Computed values

Sc2ZrCl4 (space group P21/m) was studied in HSE, where its calculated band gap Eg equals 0.63 eV.
Cs6K20NaF27 (space group Fm-3m) was studied in HSE, where its total magnetic moment per atom equals 0.00 Bohr magnetons per atom.
Within r²SCAN, Cs10Cu9Br6Cl14 (space group Imm2) is found to have a cell volume per atom of 31.4 A^3/atom.
NaCl-type rhodium mononitride was studied in r²SCAN (remark: the magnetic order is undecided), where its max. atomic moment equals 0.09 Bohr magnetons, its Js equals 0.10 T, its absolute DOS spin polarization at EF equals 54 % and its magnetic energy difference ΔE = E_other − EFM (lowest-energy other order) equals 0.6 meV per magnetic atom.